Computed values

Q: What does TASK give for an O vacancy with 2 N in place of 2 O beside it near the interface of SiO2 on the polar faces of GaN (0.7 Å into the amorphous SiO2 from interface 1, the Ga face, (0001), of GaN against SiO2) (remark: one site in one model; one charge is only metastable; involves a charge at which two N have bonded as N2 or its anion; the defect moves or rebonds away from this site; includes a wider rearrangement of the stack; the same calculation in HSE06 missed its lab check)?
A: The energy of the +2/+1 transition level relative to the valence-band edge of GaN is -0.11 eV.

Task: estimate the DFT (r2SCAN) result for near-interfacial nitrogen vacancy in the Si3N4/GaN(1-100) system (interface 2, depth 3.5 Å into a-Si3N4, 3 silicon neighbors) (remark: one site in one model; one charge is only metastable; the same calculation in HSE06 missed its lab check).
Answer: energy of the +1/0 transition level relative to the valence-band edge of GaN 2.90 eV